r²SCAN+rVV10 predicts that a gain peak (mostly the antisymmetric Si-O stretch of O bonded to two Si) in the infrared difference spectrum (after less before, reacting groups only, field normal to the surface, 20 cm-1 line width) of the step O-H* + Si(nPr)(OMe)3 → O-Si(OMe)3* + C3H8 on a-SiO2 (4.1 OH/nm²) (computational cell 1.5 nm² in area) (remark: such values missed their lab check in r2SCAN+rVV10; one small patch, and a learned potential made the glass; the product may have lower forms) has a harmonic wavenumber of 1134 cm-1.